{"compound": "gas-phase dissociative ionization e⁻ + SbCl2(OiPr) → SbCl2⁺ + OiPr + 2 e⁻", "method": "CCSD(T)//ωB97X-D3(BJ)", "remark": "not checked against measurements", "minimum energy thermochemically required for the reaction at 0 K [eV]": 11.62}
{"compound": "gas-phase ion-pair formation e⁻ + Mg(OH)(dmap) → Mg(OH)⁻ + dmap⁺ (rearranged) + e⁻", "system": "dmap: 1-dimethylamino-2-propoxo", "method": "PBE0-D3(BJ)//ωB97X-D3(BJ)", "remark": "not checked against measurements", "minimum energy thermochemically required for the reaction at 0 K [eV]": 7.91}
{"compound": "gas-phase dissociative electron attachment e⁻ + PdF(hfac) → Pd(hfac) + F⁻", "system": "hfac: hexafluoroacetylacetonato", "method": "PBE0-D3(BJ)//ωB97X-D3(BJ)", "remark": "not checked against measurements", "minimum energy thermochemically required for the reaction at 0 K [eV]": -0.09}
{"compound": "the gas-phase dissociative ionization e⁻ + WCl5(NMe3) → WCl4(NMe3) + Cl⁺ + 2 e⁻", "method": "B2GP-PLYP-D3(BJ)//ωB97X-D3(BJ)", "remark": "not checked against measurements", "minimum energy thermochemically required for the reaction at 0 K [eV]": 15.52}
{"compound": "gas-phase ion-pair formation e⁻ + P(NHMe)3 → P(NHMe)2⁺ + NHMe⁻ + e⁻", "method": "B2GP-PLYP-D3(BJ)//ωB97X-D3(BJ)", "remark": "not checked against measurements", "minimum energy thermochemically required for the reaction at 0 K [eV]": 8.34}
{"compound": "gas-phase dissociative ionization e⁻ + TiCl3(dmae) → TiCl3⁺ + dmae + 2 e⁻", "system": "dmae: 2-dimethylaminoethoxo", "method": "B2GP-PLYP-D3(BJ)//ωB97X-D3(BJ)", "remark": "not checked against measurements", "minimum energy thermochemically required for the reaction at 0 K [eV]": 13.55}
{"compound": "gas-phase ion-pair formation e⁻ + Sb(SiMe3)Cl2 → Sb(SiMe3)Cl⁺ (rearranged) + Cl⁻ + e⁻", "method": "CCSD(T)//ωB97X-D3(BJ)", "remark": "not checked against measurements", "minimum energy thermochemically required for the reaction at 0 K [eV]": 7.08}
{"compound": "the gas-phase dissociative ionization e⁻ + Fe(C2Me2)(CO)4 → Fe(CO)4⁺ + MeC≡CMe + 2 e⁻", "system": "C2Me2: 2-butyne", "method": "B2GP-PLYP-D3(BJ)//ωB97X-D3(BJ)", "remark": "not checked against measurements; the double hybrid and the other functionals disagree; a ground state's spin is unsure", "minimum energy thermochemically required for the reaction at 0 K [eV]": 10.02}
{"compound": "gas-phase dissociative ionization e⁻ + NbO(OH)(OiPr)2 → NbO(OH)(OiPr) + OiPr⁺ (rearranged) + 2 e⁻", "method": "B2GP-PLYP-D3(BJ)//ωB97X-D3(BJ)", "remark": "not checked against measurements", "minimum energy thermochemically required for the reaction at 0 K [eV]": 10.46}
{"compound": "gas-phase dissociative electron attachment e⁻ + La(NH2)(NEtMe)2 → La(NEtMe)2⁻ + NH2", "method": "B2GP-PLYP-D3(BJ)//ωB97X-D3(BJ)", "remark": "not checked against measurements", "minimum energy thermochemically required for the reaction at 0 K [eV]": 3.44}
{"compound": "gas-phase dissociative ionization e⁻ + Nb(SiMe3)F4 → Nb(SiMe3)F3 + F⁺ + 2 e⁻", "method": "PBE0-D3(BJ)//ωB97X-D3(BJ)", "remark": "not checked against measurements", "minimum energy thermochemically required for the reaction at 0 K [eV]": 22.67}
{"compound": "gas-phase ion-pair formation e⁻ + BCl(NMe2) → BCl⁻ + NMe2⁺ (rearranged) + e⁻", "method": "B2GP-PLYP-D3(BJ)//ωB97X-D3(BJ)", "remark": "not checked against measurements", "minimum energy thermochemically required for the reaction at 0 K [eV]": 9.59}
{"compound": "gas-phase dissociative electron attachment e⁻ + NbF5(SMe2) → NbF4(SMe2)⁻ (as loosely held pieces) + F", "method": "r²SCAN-D4//ωB97X-D3(BJ)", "remark": "not checked against measurements", "minimum energy thermochemically required for the reaction at 0 K [eV]": 4.78}
{"compound": "gas-phase dissociative ionization e⁻ + Ta(NEt)F3 → Ta(NEt)F2⁺ + F + 2 e⁻", "method": "CCSD(T)//ωB97X-D3(BJ)", "remark": "not checked against measurements", "minimum energy thermochemically required for the reaction at 0 K [eV]": 14.41}
{"compound": "gas-phase ion-pair formation e⁻ + CoCp(NMe3) → Co(NMe3)⁺ + Cp⁻ + e⁻", "method": "B2GP-PLYP-D3(BJ)//ωB97X-D3(BJ)", "remark": "not checked against measurements", "minimum energy thermochemically required for the reaction at 0 K [eV]": 7.42}
{"compound": "gas-phase dissociative electron attachment e⁻ + LaCl3(py) → LaCl2(py)⁻ + Cl", "system": "py: pyridine", "method": "ωB97M-V//ωB97X-D3(BJ)", "remark": "not checked against measurements", "minimum energy thermochemically required for the reaction at 0 K [eV]": 3.17}